Computed values

Compound & Method & Remark & Result \\
\hline
BeS (110) on top of SiO$_2$ (110) (I$\bar{4}$2d) & r2SCAN+rVV10 & - & shortest distance across the interface 1.47 Å \\
Al$_2$O$_3$–ScTa interface & r2SCAN & a learned potential made the glass & work function of the separated electrode 3.027 eV; unrelaxed interfacial separation energy per unit area 3.933 J m⁻² \\
MgGeAs$_2$ (001)/Cu$_3$TaTe$_4$ (100) interface & r2SCAN+rVV10 with HSE06 band edges & - & valence band offset ΔE$_v$ (positive if lower in Cu$_3$TaTe$_4$) -0.07 eV; conduction band offset ΔE$_c$ (positive if lower in Cu$_3$TaTe$_4$) -0.19 eV \\
Zn(0001) on C(0001) (graphite structure) & r2SCAN+rVV10 & - & interfacial spacing d 3.52 Å \\
InAs (110)/CuAlTe$_2$ (110) interface & HSE06 & - & valence band offset ΔE$_v$ (positive if lower in CuAlTe$_2$) -0.04 eV \\
MgS0.25Se0.75/ZnS0.5625Te0.4375 on InP(001) & HSE06 + spin-orbit coupling & - & conduction band offset ΔE$_c$ (positive if lower in MgS$_{0.25}$Se$_{0.75}$) -0.183 eV; valence band offset ΔE$_v$ (positive if lower in ZnS$_{0.5625}$Te$_{0.4375}$) -1.390 eV; calculated band gap of MgS$_{0.25}$Se$_{0.75}$ 3.623 eV; calculated band gap of ZnS$_{0.5625}$Te$_{0.4375}$ 2.049 eV \\
Mo-terminated MoB$_2$ (0001) (rhombohedral MoB$_2$ structure) covered by Bi (0001) & r2SCAN+rVV10 & - & work of separation 1.93 J m⁻²; interfacial work of adhesion (bounded above by 2γ of the metal) 0.62 J m⁻²; equilibrium contact angle 0 °; interfacial spacing d 2.34 Å \\
InGaSb$_2$ (100) [zincblende (110)]/hexagonal CuI (10$\bar{1}$0) interface & r2SCAN+rVV10 with HSE06 band edges & - & valence band offset ΔE$_v$ (positive if lower in CuI) 0.70 eV; conduction band offset ΔE$_c$ (positive if lower in CuI) -1.78 eV \\